We ran rev-vdW-DF2 on Rh(CH2CHCH2)(CO)2* + O* → Rh(CH2CHCH2)(CO)* + CO2* over Rh(111) at an O precoverage of 7.9 per nm² (slab cell with a surface area of 1.01 nm²) (remark: the layer rearranges into a higher form than its reference, and a lower one may exist; the search may have missed a lower arrangement of the layer) and found that its Rh-C separation at the saddle point for the dissociating bond is 2.09 Å, its C-O bond length in the transition state (forming bond) is 1.84 Å, its imaginary frequency of the transition state (magnitude, rigid slab) is 365 cm^-1, its transition-state net Bader charge of the adsorbate is -0.43 e and its ΔE_ZPE‡ for the forward reaction is -0.03 eV.